Hf2ZrSiS8 [P-42m] by DFT-PBEsol → elastic Debye temperature 292.7 K
ScRu2BP [Cmcm], on the lattice of YRu2BP by DFT-PBEsol → elastic Debye temperature 399.4 K
BaAg2 [Cmmm] by DFT-r2SCAN → elastic Debye temperature 170.3 K
Li6MoO6 [R-3] by DFT-HSE06 → elastic Debye temperature 570.8 K
TiHfCr [Imma] by DFT-r2SCAN → elastic Debye temperature 176.3 K
GeSi3 [P-4m2] by DFT-r2SCAN → elastic Debye temperature 550.0 K
K2CdSnBr6 [R3] by DFT-r2SCAN → elastic Debye temperature 139.5 K
Lu6TeO12 [R-3], on the lattice of Bi6TeO12 by DFT-r2SCAN → elastic Debye temperature 325.4 K
WMnFeZn [F-43m] by DFT-PBEsol → elastic Debye temperature 440.0 K
Hf3Si5Ge [C2], on the lattice of Ti3Si5Ge by DFT-PBEsol → elastic Debye temperature 515.9 K
Cu5S [C2/m] by DFT-PBEsol → elastic Debye temperature 294.9 K
Zn3SeTe2 [C222] by DFT-PBEsol → elastic Debye temperature 255.6 K
Nb2Pd2GeSi [Pmc21] by DFT-r2SCAN → elastic Debye temperature 395.5 K
W2Ru5Cu [Amm2] by DFT-r2SCAN → elastic Debye temperature 450.4 K
RbCoO2 [P63/mmc] by LDA+U → elastic Debye temperature 558.1 K
InAl4NSb4 [I-4], at 1 GPa by DFT-r2SCAN → elastic Debye temperature 315.8 K
VPt3 [P63/mmc] by SevenNet-0 (machine-learned potential) → elastic Debye temperature 245.2 K
InHOSe [P21/m] by DFT-r2SCAN → elastic Debye temperature 218.7 K
Al4B3As7 [Imm2] by PET-OMat-S (machine-learned potential) → elastic Debye temperature 456.8 K
CdMg2ZnS4 [P3m1] by DFT-PBEsol → elastic Debye temperature 292.0 K
GaBN2 [R3m] by DFT-PBEsol → elastic Debye temperature 803.5 K
V2Al [I4/mmm] by DFT-PBEsol → elastic Debye temperature 598.3 K
Mn4AuC2As [P-6m2] by DFT-PBEsol → elastic Debye temperature 452.9 K
LaAu [R-3m] by PET-OMat-S (machine-learned potential) (remark: doubtful: it relaxed to a cell whose proportions differ from the given one's by over 8%) → elastic Debye temperature 110.1 K
MgIn2SiO6 [R-3], on the lattice of MgY2SiO6 by DFT-r2SCAN → elastic Debye temperature 592.5 K
Au8Zn2Mg [C2/m] by DFT-r2SCAN → elastic Debye temperature 183.9 K
NiV2S4 [C2/m] by DFT-PBEsol → elastic Debye temperature 518.1 K
Cr6C5 [C2/m] by DFT-PBEsol → elastic Debye temperature 750.0 K
Ti4Ga3Al [Pmm2], on the lattice of Zr4Ga3Al by DFT-r2SCAN → elastic Debye temperature 363.3 K
ScGa2AlN4 [I-4] by DFT-PBEsol → elastic Debye temperature 582.0 K
ZrBi2Sb [Cmc21] by DFT-PBEsol → elastic Debye temperature 223.7 K
TaRh2B4 [Immm] by DFT-r2SCAN → elastic Debye temperature 622.0 K